According to GFN1-xTB (tight binding), In₅AlP₆ in P3m1 has a volume of 26 Å³/atom.